Crystal, Symmetry, Case, Method, Remark, Theoretical bandgap [eV], lab value
AuPd4In, P3m1, on the lattice of AuAg4In, DFT-HSE06, -, 0.00, -
Ca2CuNiGe2, P-4m2, -, HISS, -, 0.00, -
B4Se4ClF3, Amm2, -, MGGAC, -, 3.06, -
BaSrPb4Te6, C2/m, "-3.6% uniaxial strain along [010], other dimensions held", HISS+SOC, "doubtful: the step to a band edge, which was taken from another method's bands, may not hold here", 1.00, -
SrCa2N2, P-3m1, -, DFT-HSE06, -, 2.61, -
Li2MgHgF6, R3, -, DFT-r2SCAN, -, 3.59, -
Ta3AgAu, I4mm, -, SOGGA, -, 0.00, -
C49 TiSi2, Cmcm, +2% biaxial strain in the (100) plane, DFT-HSE06, -, 0.00, "unstrained TiSi2 (C49, Cmcm): band gap = 0 eV (metallic, no gap)"
In2AlN3, P-3m1, -2.4% biaxial strain in the (0001) plane, DFT-PBEsol, -, 1.30, -
Ga3AlSb4, Amm2, -1.2% uniaxial strain along [001], HSEsol, -, 0.97, -
WPt5, P-62m, +3% uniaxial strain along [1-100], optB88-vdW, -, 0.00, -
TeSe2, C2, -, DFT (LDA), -, 0.50, -
ZnNi2Ga, Fm-3m, -, PBEsol+DMFT, -, 0.00, -
Fe3CoNi2, P4/mmm, -, HISS, doubtful: the cell isn't fully relaxed, 0.00, -
Mo3WSSe7, Pm, -, DFT-r2SCAN, -, 0.97, -
In4Au4BiSb3, P-43m, -, DFT-r2SCAN, -, 0.00, -